In experiments on ZnSe0.5Te0.5 (alloy, F-43m), the band gap is 2.12 eV. At the HSE06+D3 level, tetragonal Zn<sub>2</sub>TeSe (P-4m2, #115) shows a calculated E<sub>gap</sub> of 2.03 eV.

At the r²SCAN+rVV10 level, rhombohedral Cd<sub>2</sub>Br<sub>3</sub>Cl (R-3m, #166) shows a calculated density of 4.96 g/cm³, a signed distance to the hull of all other phases (positive above) of 3 meV/atom and an E<sub>coh</sub> of 2.54 eV/atom.

According to RPBE, the (112) surface of LaIr2As2 (P4/nmm) has a N adsorption energy (RPBE) of 0.47 eV, an O adsorption energy (RPBE) of 0.13 eV and a RPBE adsorption energy of N relative to that of O of 0.34 eV.

At the DFT (r2SCAN) level, a (10-10)-oriented hexagonal Th-Pb compound Th<sub>5</sub>Pb<sub>4</sub> surface (P6<sub>3</sub>/mcm, #193) shows a r2SCAN E<sub>ads</sub>(H<sub>2</sub>, molecular) of -0.20 eV.